DFT results

| crystal | symmetry | system | method | remark | relaxation energy (charge 0, from the geometry of charge -1) [eV] | Huang Rhys factor (charge 0, from the geometry of charge -1) | effective phonon energy (charge 0, along the 0/-1 configuration coordinate) [meV] | relaxation energy (charge -1, from the geometry of charge 0) [eV] | Huang Rhys factor (charge -1, from the geometry of charge 0) | effective phonon energy (charge -1, along the 0/-1 configuration coordinate) [meV] |
|---|---|---|---|---|---|---|---|---|---|---|
| alpha-quartz SiO₂ | P3₂21 | sodium–germanium defect pair (Naᵢ–Ge(Si)), spin-polarized, total moment 1 μB at charge state 0 and 0 μB at charge state -1, not the lowest-energy structure but a metastable one at charge state -1 | DD-r²SCAN | one charge is never the lowest (negative U); such values missed their lab check | 1.97 | 44 | 39 | 1.96 | 50 | 34 |